Simulation summary

normal Ga-O bond near the interface of a-SiO2 on beta-Ga2O3(-201), 0.0 Å into the β-Ga2O3 from interface 1, total charge 0, reaction: Ga-O + HF → Ga-F + H-O; DFT-HSE06 (remark: one path at one site in one model; may include a change elsewhere in the stack; not checked against measurements); reaction energy (final less initial state): 0.17 eV
C_3≡Si• defect near the interface of SiO2 on the polar faces of 4H-SiC, 0.8 Å into the 4H-SiC from interface 1, the Si face, (0001), of 4H-SiC against SiO2, total charge 0, reaction: Si• + H2S → Si-SH + H; HISS (remark: one path at one site in one model; not checked against measurements); reaction energy (final less initial state): 1.59 eV
threefold-coordinated Si atom bonded to two Ge and one Si close to the interface between a HfO2/SiO2 bilayer and Si0.75Ge0.25(001) epitaxially strained to Si, 0.6 Å into the Si0.75Ge0.25 from interface 4, the lower (001) face of Si0.75Ge0.25 against SiO2, total charge 0, reaction: Si-F → bare Si + F in a nearby bond; DFT-r2SCAN (remark: one path at one site in one model; not checked against measurements); reaction energy (final less initial state): 1.73 eV
Si dangling-bond defect of the Si_2O≡Si type near the interface of HfSiO4 on Si(001), 0.7 Å into the Si from interface 1, the upper (001) face of Si against HfSiO4, total charge 0, reaction: Si• + H2O → Si-OH + H; LC-ωPBE (remark: one path at one site in one model; the start was held apart, and is no minimum; the released atom ends up bonded, not free; the path dips below its start; not checked against measurements); reaction energy (final less initial state): -1.23 eV
Ge dangling-bond defect of the Ge_2O≡Ge type near the interface of GeO2 on Ge(001), 0.9 Å into the Ge from interface 1, total charge -1, reaction: Ge-H → bare Ge + H in a nearby bond; DFT-r2SCAN (remark: one path at one site in one model; a carrier stays in the bands, so the reacting atoms have another charge; not checked against measurements); reaction energy (final less initial state): 1.25 eV
a Si dangling bond (backed by one Ge, one O and one Si) near the interface of HfO2/SiO2 on Si0.5Ge0.5(001) strained to Si, 0.4 Å into the Si0.5Ge0.5 from interface 4, the lower (001) face of Si0.5Ge0.5 against SiO2, total charge 0, reaction: among the atoms of Si• + HF, a step that breaks Hf-F and forms Si-F; r2SCAN+rVV10 (remark: one path at one site in one model; the reactants have a lower arrangement; the products have a lower arrangement; not checked against measurements); reaction energy (final less initial state): 0.84 eV
regular O atom near the interface of SiO2 on Si0.5Ge0.5(001) strained to Si, 0.1 Å into the Si0.5Ge0.5 from interface 2, total charge +1, reaction: H in a bond of the channel → H on the interface's O; HISS (remark: one path at one site in one model; not checked against measurements); reaction energy (final less initial state): 0.02 eV
an O dangling bond (backed by two Hf) near the interface of amorphous HfO2 on monolayer WSe2, 1.2 Å into the amorphous HfO2 from interface 2, total charge 0, reaction: O-H + H′2 → O-H′ + HH′; HISS (remark: one path at one site in one model; an end point may not be fully relaxed; the path dips below its start; not checked against measurements); reaction energy (final less initial state): 0.00 eV
2Si+1Ga-backed N dangling-bond trap near Si3N4 on polar-face Al0.25Ga0.75N, 1.4 Å into the amorphous Si3N4 from interface 1, the metal face, (0001), of Al0.25Ga0.75N against Si3N4, total charge 0, reaction: N-H → bare N + H on a nearby anion; DFT-r2SCAN (remark: one path at one site in one model; not checked against measurements); reaction energy (final less initial state): 0.99 eV
threefold As with two Ga and one As neighbour, carrying a dangling bond, near the interface of Al2O3 on As-terminated GaAs(001), 1.6 Å into the GaAs from interface 2, the lower As-terminated (001) face of GaAs against Al2O3, total charge 0, reaction: As-H + H′2 → As-H′ + HH′; r2SCAN+rVV10 (remark: one path at one site in one model; an end point may not be fully relaxed; the path dips below its end; not checked against measurements); reaction energy (final less initial state): 0.00 eV
Ga DB backed by three N atoms near the interface of SiO2 with the polar faces of GaN, 0.7 Å into the GaN from interface 1, the Ga face, (0001), of GaN against SiO2, total charge 0, reaction: Ga-H → bare Ga + H on a nearby anion; DFT-r2SCAN (remark: one path at one site in one model; not checked against measurements); reaction energy (final less initial state): 1.89 eV
AsGaIn≡As• defect near the interface of Al2O3 on As-ended In0.5Ga0.5As(001), 1.4 Å into the In0.5Ga0.5As from interface 2, the lower As-terminated (001) face of In0.5Ga0.5As against Al2O3, total charge 0, reaction: As-H + H′2 → As-H′ + HH′; RPBE (remark: one path at one site in one model; an end point may not be fully relaxed; the path dips below its start; not checked against measurements); reaction energy (final less initial state): 0.00 eV
an O vacancy near the interface of Si4O5N2 on Si(001), 0.8 Å into the amorphous Si4O5N2 from interface 1, total charge 0, reaction: among the atoms of Si-Si + HF, a step that breaks F-H and forms Si-F and Si-H; HISS (remark: one path at one site in one model; an end point may not be fully relaxed; may include a change elsewhere in the stack; the products have a lower arrangement; not checked against measurements); reaction energy (final less initial state): -3.33 eV
vacant O site near the interface of orthorhombic-phase HfO2(100) on amorphous SiO2, 5.8 Å into the orthorhombic HfO2 from interface 1, total charge 0, reaction: among the atoms of the O vacancy + H2, a step that breaks Hf-H and forms Hf-H and Hf-H; r2SCAN+rVV10 (remark: one path at one site in one model; the start was held apart, and is no minimum; not checked against measurements); reaction energy (final less initial state): -0.88 eV
a regular Al-O bond near the interface of Al2SiO5 on GaN(0001), 1.4 Å into the amorphous Al2SiO5 from interface 1, the Ga face, (0001), of GaN against Al2SiO5, total charge 0, reaction: among the atoms of Al-O + HF, a step that breaks O-H, O-Al, O-Al, Al-F, Al-O and Al-F and forms O-H, Al-O, Al-F and Al-O; RPBE (remark: one path at one site in one model; an end point may not be fully relaxed; the path dips below its end; not checked against measurements); reaction energy (final less initial state): 0.23 eV
Si dangling-bond defect of the Si_2O≡Si type near the interface of HfO2 on Si(001), 0.4 Å into the Si from interface 1, the upper (001) face of Si against HfO2, total charge 0, reaction: Si-F + H2O → Si-OH + HF; HISS (remark: one path at one site in one model; an end point may not be fully relaxed; not checked against measurements); reaction energy (final less initial state): 0.78 eV
a Ge dangling bond (backed by three Ge) near the interface of Al2O3 on Ge(001), 0.7 Å into the Ge from interface 1, the upper (001) face of Ge against Al2O3, total charge 0, reaction: Ge-H + H2O → Ge-OH + H2; DFT-r2SCAN (remark: one path at one site in one model; an end point may not be fully relaxed; the path dips below its start; not checked against measurements); reaction energy (final less initial state): 0.16 eV
unbroken Si-N bond near the Si3N4-on-Si(001) interface, 1.7 Å into the amorphous Si3N4 from interface 2, total charge 0, reaction: among the atoms of Si-N + H2, a step that breaks H-H and forms Si-H and N-H; r2SCAN+rVV10 (remark: one path at one site in one model; not checked against measurements); reaction energy (final less initial state): 1.29 eV